DFT results

Formula, Case, Theory, Remark, Result
amorphous Ga-Zn mixed oxide with a molar Ga-to-Zn ratio of 1:1, "Zn atom (bonded to 4 O at 1.93 to 2.14 Å), sample 2, generated by quenching, no defect introduced", LAK on r2SCAN geometries, such values missed their lab check; a learned potential made the glass, electric quadrupole interaction constant C_Q(⁶⁷Zn) 24.6 MHz
a-InGaZnO4, "Zn atom (neighbours O at 1.95, 1.97 and 2.00 Å; H at 1.63 Å; nearest metal Ga at 2.83 Å; 1.63 Å from the defect) at an O vacancy holding two H (charge 0; as two H on metals; the missing O was bonded to 1 In, 1 Ga and 1 Zn; nearest metals Ga at 1.8 Å, Zn at 2.2 Å, In at 2.3 Å, Zn at 2.8 Å and Ga at 3.6 Å)", HSE06 on r2SCAN geometries, such values missed their lab check; a learned potential made the glass; includes a lasting rearrangement of the glass, electric quadrupole interaction constant C_Q(⁶⁷Zn) 17.8 MHz; η_Q 0.47
amorphous In-Ga-Zn oxide (In:Ga:Zn = 1:1:4), "Zn atom (bonded to 4 O; 2.28 Å from the defect) at an O vacancy holding two H (charge +2; as one H on metal and a hydroxyl; the missing O was bonded to 4 Zn; nearest metals Zn at 2.0 Å, Zn at 2.3 Å, Zn at 2.3 Å, Zn at 2.3 Å and Zn at 3.5 Å)", LAK on r2SCAN geometries, such values missed their lab check; a learned potential made the glass, electric quadrupole interaction constant C_Q(⁶⁷Zn) 38.5 MHz
amorphous In-Zn mixed oxide with a molar In-to-Zn ratio of 1:3, "Zn atom (neighbours O at 1.82, 1.84 and 1.96 Å; nearest metal Zn at 2.68 Å; 2.73 Å from the defect) at an O vacancy (charge +2; the missing O was bonded to 1 In and 3 Zn; nearest metals In at 2.1 Å, Zn at 2.3 Å, Zn at 2.7 Å, Zn at 3.1 Å and Zn at 3.2 Å)", r2SCAN meta-GGA, such values missed their lab check; a learned potential made the glass, electric quadrupole interaction constant C_Q(⁶⁷Zn) 56.0 MHz; η_Q 0.59